DD-PBE0 gives substitutional N at the O site in low-density amorphous InGaZnO$_{4}$ (ρ = 5.24 g/cm³) (mean of the values at the individual sites) (remark: a learned potential made the glass; not checked against measurements, and a related check on crystals missed; a single hole may be bound too weakly) a (+1/0) defect level below the bottom of the conduction band of 1.90 eV, a (0/-1) defect level below the bottom of the conduction band of 1.30 eV, a (+1/0) defect level above the top of the valence band of 1.88 eV and a (0/-1) defect level above the top of the valence band of 2.48 eV.
HISS gives Cl_O in amorphous In-Ga-Zn-O (In:Ga:Zn = 2:3:1) (mean of the values at the individual sites) (remark: a learned potential made the glass; not checked against measurements; some of its traps are shallow in r2SCAN, and may ionise in a larger cell) a (+1/-1) defect level below the bottom of the conduction band of -0.25 eV.
HSE06 (relaxed in HSE06) predicts that O_i defect in amorphous In-Ga-Zn oxide, cation ratio In:Ga:Zn = 2:1:1 (at a site where it rests at charge 0 as a peroxide ion, with O bonded to In at 2.19 Å, In at 2.19 Å, and O bonded to Zn at 1.94 Å, Zn at 2.04 Å) (remark: a learned potential made the glass; not checked against measurements, and a related check on crystals missed; one site in one model) has a (0/-1) defect level below the bottom of the conduction band of 0.62 eV, a (-1/-2) defect level below the bottom of the conduction band of 1.30 eV, a (0/-2) defect level above the top of the valence band of 1.42 eV, a (0/-1) defect level above the top of the valence band of 1.76 eV and a (-1/-2) defect level above the top of the valence band of 1.08 eV.
DFT-HSE06 gives N_O in amorphous In-Ga-Zn-O (In:Ga:Zn = 1:2:1) (at an O site with original bond lengths of 1.87 and 1.91 Å (Zn–O) and 1.99 Å (In–O)) (remark: a learned potential made the glass; not checked against measurements, and a related check on crystals missed; the RPA puts such levels lower in energy; one site in one model; includes a lasting rearrangement of the glass) a (+1/-1) defect level below the bottom of the conduction band of 0.89 eV.
DFT-r2SCAN predicts that O interstitial in an amorphous In-Ga mixed oxide (In:Ga = 1:1 by moles of metal) (site geometry at q = 0: peroxide, O(1)–Ga 2.00 Å, O(1)–In 2.16 Å, O(2)–In 2.22, 2.34, 2.53 Å) (remark: a learned potential made the glass; not checked against measurements, and a related check on crystals missed; the RPA puts such levels lower in energy; one site in one model) has a (0/-2) defect level below the bottom of the conduction band of 0.66 eV.
DFT-HSE06 gives H_i defect in amorphous In-Ga-Zn oxide, cation ratio In:Ga:Zn = 2:2:1 (mean of the values at the individual sites) (remark: a learned potential made the glass; not checked against measurements; the RPA puts such levels lower in energy; some of its traps are shallow in r2SCAN, and may ionise in a larger cell) a (+1/-1) defect level below the bottom of the conduction band of -0.66 eV and a (+1/-1) charge transition level below the conduction band minimum, after any downhill hop in each charge state of -0.67 eV.
DFT-HSE06 predicts that H_i defect in amorphous In-Ga-Zn oxide, cation ratio In:Ga:Zn = 1:3:6 (simulation cell of 154 atoms, sample ID 1) (remark: a learned potential made the glass; not checked against measurements; the RPA puts such levels lower in energy) has a level depth E$_{C}$ − ε(+1/-1) with each charge at its own most stable site (charge -1 limited to the hydride form) of -0.35 eV and an energy separation E$_{C}$ − E$_{T}$ for the +1/-1 transition between the lowest-energy sites of the two charge states of -0.20 eV.
HISS predicts that N on O's site in amorphous In-Ga-Zn oxide (In:Ga:Zn = 1:4:1) (at an O site originally bonded to Ga at 1.83 Å, Ga at 1.87 Å, Ga at 1.97 Å) (remark: a learned potential made the glass; not checked against measurements, and a related check on crystals missed; one site in one model) has a (+1/-1) defect level below the bottom of the conduction band of 1.75 eV and a (+1/-1) defect level above the top of the valence band of 2.19 eV.
DFT-r2SCAN gives the F_O defect in a-In-Zn-O (In/Zn = 1/3) (O site originally coordinated by three Zn at 1.97, 1.99 and 2.06 Å and one In at 2.22 Å) (remark: a learned potential made the glass; not checked against measurements; one site in one model; in a larger cell the conduction band may take its electrons) a (+1/-1) defect level below the bottom of the conduction band of -2.00 eV.
HISS predicts that O-site vacancy in amorphous quaternary In–Ga–Zn–O, In:Ga:Zn = 10:1:1 (simulation cell of 177 atoms, sample ID 4) (remark: a learned potential made the glass; not checked against measurements; the neutral vacancy may ionise in a larger cell) has an energy separation E$_{C}$ − E$_{T}$ for the +2/0 transition between the lowest-energy sites of the two charge states of -0.37 eV.
DFT-r2SCAN gives F on O's site in amorphous In-Zn oxide (In:Zn = 1:5) (at an O site originally bonded to Zn at 1.93 Å, Zn at 1.99 Å, Zn at 2.04 Å, Zn at 2.07 Å) (remark: a learned potential made the glass; not checked against measurements; one site in one model; in a larger cell the conduction band may take its electrons) a (+1/-1) defect level below the bottom of the conduction band of -1.26 eV.
HISS predicts that Cl on O's site in amorphous In-Zn oxide (In:Zn = 1:1) (at an O site originally bonded to Zn at 1.96 Å, In at 2.09 Å, In at 2.14 Å, Zn at 2.22 Å) (remark: a learned potential made the glass; not checked against measurements; one site in one model; includes a lasting rearrangement of the glass) has a (+1/-1) defect level below the bottom of the conduction band of -0.90 eV.
HISS predicts that interstitial H in amorphous Ga-Zn oxide (Ga:Zn = 5:1) (mean over sites) (remark: a learned potential made the glass; not checked against measurements) has a depth of the (+1/-1) level below the conduction band edge with only the hydride included in charge state -1 of 0.09 eV.
DFT-r2SCAN gives F_O in amorphous In-Ga-Zn-O (In:Ga:Zn = 1:1:2) (at an O site with original bond lengths of 1.88 and 1.88 Å (Zn–O) and 2.08 Å (In–O)) (remark: a learned potential made the glass; not checked against measurements; one site in one model; may include the glass's own relaxation; in a larger cell the conduction band may take its electrons; includes a lasting rearrangement of the glass) a (+1/-1) defect level below the bottom of the conduction band of -0.97 eV.
HSE06 (relaxed in HSE06) gives O interstitial in an amorphous In-Zn mixed oxide (In:Zn = 5:1 by moles of metal) (peroxo species when q = 0, r(O–In) = 2.19, 2.20, 2.64 Å and, for the partner atom, r(O′–In) = 2.13, 2.29 Å) (remark: a learned potential made the glass; not checked against measurements, and a related check on crystals missed; one site in one model) a (-1/-2) defect level below the bottom of the conduction band of 0.60 eV and a (-1/-2) defect level above the top of the valence band of 1.40 eV.
DFT-r2SCAN predicts that F on O's site in amorphous In-Ga-Zn oxide (In:Ga:Zn = 5:1:6) (at an O site originally bonded to Ga at 1.90 Å, Zn at 1.97 Å, In at 2.11 Å, Zn at 2.12 Å) (remark: a learned potential made the glass; not checked against measurements; one site in one model; in a larger cell the conduction band may take its electrons; includes a lasting rearrangement of the glass) has a (+1/-1) defect level below the bottom of the conduction band of -1.35 eV.